DFT results

## CHC adsorbed on Ru(0001) precovered with 11.8 F per nm², 1.02 nm² cell
rev-vdW-DF2 results
net Bader charge of the adsorbate: -0.44 e
change in work function due to adsorption: -0.15 eV
highest unscaled harmonic adsorbate frequency ω_max: 3101 1/cm

## O* on Rh(111) with 6.0 pre-adsorbed CO* per nm², 1.01 nm² cell
rev-vdW-DF2 results
net Bader charge of the adsorbate: -0.70 e
change in work function due to adsorption: 0.05 eV
highest unscaled harmonic adsorbate frequency ω_max: 495 1/cm